formula, system, functional, remark, infrared band strength per cell for out-of-plane polarisation [km/mol]
bare silicon (001) surface with a 2×1 reconstruction, "band of the bend of SiH bonded to three Si (2 modes per cell) at the reacting site after the step Si2H6(g) → Si2H5* + H* (at neighbouring atoms of two dimers in one row (bare Si and bare Ge)), 2.4 nm² surface cell", r2SCAN+rVV10, "not checked against measurements; this method's intensities are noisy on Si and Ge, and weak ones by twofold or more; the product may have lower forms", 0.0
amorphous SiO2 with 4.1 OH/nm², "band of the bend of OH bonded to Si (mixed with the rock of CH3 bonded to N; the highest in wavenumber of 3 such; one mode per cell) at the reacting site before the step O-H* + O-SiMe2(NMe2)* → (O)2SiMe2* + HNMe2 (earlier: SiMe2(NMe2)2 binds at O-H and loses NMe2 as HNMe2), 1.5 nm² surface cell", rev-vdW-DF2, "not checked against measurements; one small patch, and a learned potential made the glass", 4.8